Computed values

## the gas-phase dissociative electron attachment e⁻ + SiF3(StBu) → SiF2(StBu)⁻ + F
ωB97M-V//ωB97X-D3(BJ) results
remark: not checked against measurements
thermochemical threshold energy at 0 K: 4.56 eV